amorphous oxide with a metal composition of In:Ga:Zn = 2:1:1, O atom (bonded to 3 In; 2.81 Å from the defect) at an O vacancy holding one H (charge +1; as H on metal; the missing O was bonded to 1 In, 2 Ga and 1 Zn; nearest metals Ga at 1.8 Å, Zn at 1.8 Å, In at 2.2 Å, Ga at 2.9 Å and In at 3.7 Å)
functional: r2SCAN
remark: such values missed their lab check; a learned potential made the glass; the sign means little, as η is near 1
¹⁷O quadrupole coupling C_Q (eQV_zz/h): -2.54 MHz
electric-field-gradient (EFG) asymmetry η: 0.90

amorphous In-Ga oxide (In:Ga = 1:1), O atom (neighbours Ga at 2.01 Å (which has 5 O), In at 2.12 Å (5 O), In at 2.16 Å (5 O), In at 2.32 Å (5 O); 2.4 Å from the defect) at an O vacancy (charge +2; the missing O was bonded to 1 In and 2 Ga; nearest metals Ga at 1.9 Å, Ga at 2.1 Å, In at 2.4 Å, In at 3.4 Å and In at 3.6 Å)
functional: LAK on r2SCAN geometries
remark: such values missed their lab check; a learned potential made the glass
¹⁷O quadrupole coupling C_Q (eQV_zz/h): -1.60 MHz
electric-field-gradient (EFG) asymmetry η: 0.73

amorphous Ga-Zn oxide (Ga:Zn = 2:1), O atom (bonded to 2 Ga and 1 Zn; 2.92 Å from the defect) at an O vacancy (charge 0; the missing O was bonded to 3 Ga; nearest metals Ga at 1.4 Å, Ga at 1.5 Å, Ga at 2.8 Å, Ga at 3.4 Å and Ga at 3.6 Å)
functional: HSE06 on r2SCAN geometries
remark: such values missed their lab check; a learned potential made the glass; includes a lasting rearrangement of the glass
¹⁷O quadrupole coupling C_Q (eQV_zz/h): 5.96 MHz

amorphous oxide with a metal composition of In:Ga:Zn = 3:2:1, O atom (bonded to 3 In and 1 Ga; 2.66 Å from the defect) at an O vacancy with one H 2.3 Å away (charge -1; as H on metal; the missing O was bonded to 2 In and 2 Ga; the metals nearest to the vacant site are In at 1.8 Å, Ga at 2.2 Å, In at 2.4 Å, Ga at 2.4 Å and In at 2.8 Å)
functional: HSE06 on r2SCAN geometries
remark: such values missed their lab check; a learned potential made the glass; metals trap two of the electrons, and in HSE06 such forms are almost never as stable as charge +1
¹⁷O quadrupole coupling C_Q (eQV_zz/h): -1.50 MHz

amorphous oxide with a metal composition of In:Ga:Zn = 1:3:6, O atom (bonded to 1 Ga and 2 Zn at 1.85 to 1.91 Å), defect-free, quenched sample 6
functional: LAK on r2SCAN geometries
remark: such values missed their lab check; a learned potential made the glass
¹⁷O quadrupole coupling C_Q (eQV_zz/h): -2.98 MHz

amorphous In-Ga oxide (In:Ga = 1:2), O atom (bonded to 1 In and 2 Ga; 3.80 Å from the defect) at an O vacancy with one H 3.6 Å away (charge -1; as H on metal; the missing O was bonded to 1 In and 2 Ga; the metals nearest to the vacant site are In at 1.5 Å, Ga at 1.7 Å, In at 2.5 Å, Ga at 3.0 Å and Ga at 3.3 Å)
functional: r2SCAN
remark: such values missed their lab check; a learned potential made the glass; metals trap two of the electrons, and in HSE06 such forms are almost never as stable as charge +1
¹⁷O quadrupole coupling C_Q (eQV_zz/h): 4.68 MHz
electric-field-gradient (EFG) asymmetry η: 0.37

amorphous oxide with a metal composition of In:Ga:Zn = 10:1:1, O atom (bonded to 2 In and 1 Ga; 2.68 Å from the defect) at interstitial H (charge +1; as a hydroxyl; nearest metals In at 2.7 Å, In at 2.7 Å, In at 2.9 Å, Zn at 3.1 Å and In at 3.1 Å)
functional: r2SCAN
remark: such values missed their lab check; a learned potential made the glass
¹⁷O quadrupole coupling C_Q (eQV_zz/h): -4.09 MHz
electric-field-gradient (EFG) asymmetry η: 0.47

amorphous In-Zn-O with In:Zn = 2:1, O atom (bonded to 3 In; to 4 In without the defect; 2.69 Å from the defect) at an O vacancy holding one H (charge -1; as H on metal; the missing O was bonded to 3 In; nearest metals In at 1.8 Å, In at 2.0 Å, In at 3.0 Å, In at 3.5 Å and Zn at 3.5 Å)
functional: HSE06 on r2SCAN geometries
remark: such values missed their lab check; a learned potential made the glass; it may ionize in a larger cell; metals trap two of the electrons, and in HSE06 such forms are almost never as stable as charge +1; includes a lasting rearrangement of the glass; the sign means little, as η is near 1
¹⁷O quadrupole coupling C_Q (eQV_zz/h): -5.87 MHz

amorphous oxide with a metal composition of In:Ga:Zn = 1:4:1, O atom (bonded to 1 In, 2 Ga and 1 Zn at 1.94 to 2.12 Å), defect-free, quenched sample 8
functional: r2SCAN with semicore states
remark: such values missed their lab check; a learned potential made the glass; the sign means little, as η is near 1
¹⁷O quadrupole coupling C_Q (eQV_zz/h): 3.83 MHz

amorphous oxide with a metal composition of In:Ga:Zn = 1:2:1, O atom (bonded to 1 In, 1 Ga and 1 Zn; 2.64 Å from the defect) at an O vacancy holding two H (charge 0; as two H on metals; the missing O was bonded to 2 Ga and 1 Zn; nearest metals Ga at 1.7 Å, Zn at 2.6 Å, Ga at 2.6 Å, Ga at 3.1 Å and Ga at 3.1 Å)
functional: LAK on r2SCAN geometries
remark: such values missed their lab check; a learned potential made the glass; includes a lasting rearrangement of the glass
¹⁷O quadrupole coupling C_Q (eQV_zz/h): 5.02 MHz

amorphous Ga2O3, O atom (bonded to 3 Ga at 1.82 to 1.93 Å) (the lower in coupling of 2 such), defect-free, quenched sample 8
functional: r2SCAN with semicore states
remark: such values missed their lab check; a learned potential made the glass; the sign means little, as η is near 1
¹⁷O quadrupole coupling C_Q (eQV_zz/h): -4.14 MHz

amorphous In-Zn-O with In:Zn = 1:5, O atom (bonded to 4 Zn; 2.98 Å from the defect) (the lower in coupling of 2 such) at interstitial H (charge -1; as a hydroxyl; nearest metals Zn at 2.3 Å, Zn at 2.5 Å, Zn at 2.5 Å, Zn at 2.5 Å and In at 2.8 Å)
functional: r2SCAN
remark: such values missed their lab check; a learned potential made the glass; it may ionize in a larger cell; metals trap two of the electrons, and in HSE06 such forms are almost never as stable as charge +1; includes a lasting rearrangement of the glass
¹⁷O quadrupole coupling C_Q (eQV_zz/h): -2.87 MHz
electric-field-gradient (EFG) asymmetry η: 0.71

amorphous In₂O₃, O atom (bonded to 3 In; 3.19 Å from the defect) at interstitial H (charge -1; as H on metal; nearest metals In at 1.7 Å, In at 3.1 Å, In at 3.1 Å, In at 3.2 Å and In at 3.5 Å)
functional: r2SCAN
remark: such values missed their lab check; a learned potential made the glass; usually not the lowest form at this charge; includes a lasting rearrangement of the glass
¹⁷O quadrupole coupling C_Q (eQV_zz/h): 4.05 MHz
electric-field-gradient (EFG) asymmetry η: 0.88

amorphous Ga-Zn-O with Ga:Zn = 5:1, O atom (bonded to 2 Ga and 1 Zn; 3.24 Å from the defect) at an O vacancy (charge 0; the missing O was bonded to 2 Ga and 1 Zn; nearest metals Ga at 1.3 Å, Zn at 1.8 Å, Ga at 2.4 Å, Ga at 2.9 Å and Zn at 3.5 Å)
functional: r2SCAN
remark: such values missed their lab check; a learned potential made the glass
¹⁷O quadrupole coupling C_Q (eQV_zz/h): 5.93 MHz
electric-field-gradient (EFG) asymmetry η: 0.48

amorphous In-Zn-O with In:Zn = 5:1, O atom (bonded to 3 In and 1 Zn; 3.85 Å from the defect) at an O vacancy (charge +2; the missing O was bonded to 2 In and 1 Zn; nearest metals Zn at 2.3 Å, In at 2.3 Å, In at 2.5 Å, Zn at 3.0 Å and Zn at 3.1 Å)
functional: LAK on r2SCAN geometries
remark: such values missed their lab check; a learned potential made the glass
¹⁷O quadrupole coupling C_Q (eQV_zz/h): 1.97 MHz

amorphous Ga-Zn oxide (Ga:Zn = 1:5), O atom (bonded to 4 Zn at 1.88 to 2.08 Å) (the higher in coupling of 2 such), defect-free, quenched sample 4
functional: r2SCAN with semicore states
remark: such values missed their lab check; a learned potential made the glass
¹⁷O quadrupole coupling C_Q (eQV_zz/h): 3.98 MHz

amorphous In-Zn-O with In:Zn = 1:3, O atom (bonded to 4 Zn; 2.97 Å from the defect) at an O vacancy holding one H (charge +1; as H on metal; the missing O was bonded to 4 Zn; nearest metals Zn at 1.9 Å, Zn at 2.0 Å, Zn at 2.1 Å, Zn at 2.7 Å and Zn at 3.4 Å)
functional: LAK on r2SCAN geometries
remark: such values missed their lab check; a learned potential made the glass
¹⁷O quadrupole coupling C_Q (eQV_zz/h): -2.54 MHz

amorphous oxide with a metal composition of In:Ga:Zn = 2:1:2, O atom (bonded to 2 In and 1 Ga; to 1 In, 1 Ga and 1 Zn without the defect; 1.96 Å from the defect) at an O vacancy holding one H (charge +1; as H on metal; the missing O was bonded to 2 In and 1 Ga; nearest metals In at 2.0 Å, Ga at 2.0 Å, In at 2.1 Å, Ga at 3.2 Å and Zn at 3.6 Å)
functional: HSE06 on r2SCAN geometries
remark: such values missed their lab check; a learned potential made the glass; includes a lasting rearrangement of the glass
¹⁷O quadrupole coupling C_Q (eQV_zz/h): 4.96 MHz

low-density a-InGaZnO₄ model with ρ = 5.24 g·cm⁻³, O atom (bonded to 2 Ga and 1 Zn; 2.86 Å from the defect) at an O vacancy with one H 2.4 Å away (charge -1; as H on metal; the missing O was bonded to 1 Ga and 2 Zn; the metals nearest to the vacant site are Zn at 1.5 Å, Ga at 1.6 Å, Zn at 1.6 Å, Zn at 3.5 Å and Ga at 3.6 Å)
functional: HSE06 on r2SCAN geometries
remark: such values missed their lab check; a learned potential made the glass; metals trap two of the electrons, and in HSE06 such forms are almost never as stable as charge +1
¹⁷O quadrupole coupling C_Q (eQV_zz/h): 5.18 MHz

amorphous oxide with a metal composition of In:Ga:Zn = 5:1:3, O atom (bonded to 1 In and 3 Zn; 3.82 Å from the defect) at interstitial H (charge +1; as a hydroxyl; nearest metals In at 2.5 Å, Ga at 2.5 Å, Zn at 2.9 Å, In at 2.9 Å and In at 3.1 Å)
functional: LAK on r2SCAN geometries
remark: such values missed their lab check; a learned potential made the glass; includes a lasting rearrangement of the glass
¹⁷O quadrupole coupling C_Q (eQV_zz/h): 3.32 MHz

amorphous In-Ga-O with In:Ga = 1:5, O atom (bonded to 3 Ga at 1.83 to 2.02 Å), defect-free, quenched sample 6
functional: LAK on r2SCAN geometries
remark: such values missed their lab check; a learned potential made the glass
¹⁷O quadrupole coupling C_Q (eQV_zz/h): 3.89 MHz

amorphous oxide with a metal composition of In:Ga:Zn = 2:3:1, O atom (bonded to 2 In and 1 Ga; 2.69 Å from the defect) at interstitial H (charge -1; as a hydroxyl; nearest metals Ga at 2.4 Å, Ga at 2.5 Å, In at 2.6 Å, Ga at 2.7 Å and In at 2.9 Å)
functional: HSE06 on r2SCAN geometries
remark: such values missed their lab check; a learned potential made the glass; it may ionize in a larger cell; metals trap two of the electrons, and in HSE06 such forms are almost never as stable as charge +1
¹⁷O quadrupole coupling C_Q (eQV_zz/h): 5.56 MHz

amorphous Ga-Zn oxide (Ga:Zn = 1:1), O atom (bonded to 2 Ga and 1 Zn; 3.97 Å from the defect) at an O vacancy (charge +2; the missing O was bonded to 3 Ga; nearest metals Ga at 1.8 Å, Ga at 1.8 Å, Ga at 2.3 Å, Zn at 3.3 Å and Zn at 3.4 Å)
functional: r2SCAN
remark: such values missed their lab check; a learned potential made the glass; includes a lasting rearrangement of the glass
¹⁷O quadrupole coupling C_Q (eQV_zz/h): 4.50 MHz
electric-field-gradient (EFG) asymmetry η: 0.59

amorphous In-Ga-O with In:Ga = 2:1, O atom (bonded to 2 In and 1 Ga at 1.90 to 2.14 Å), defect-free, quenched sample 5
functional: LAK on r2SCAN geometries
remark: such values missed their lab check; a learned potential made the glass
¹⁷O quadrupole coupling C_Q (eQV_zz/h): 5.29 MHz